Computed values

compound  symmetry  theory  remark  result
BAl3As4  Amm2  GLLB-SC  -  electron effective mass m* 0.15 m_0
NbTiHfN3  Cmmm  DFT-r2SCAN  doubtful: it includes the strain energy of another functional's geometry  energy relative to the I4mm ordering 12.05 meV atom⁻¹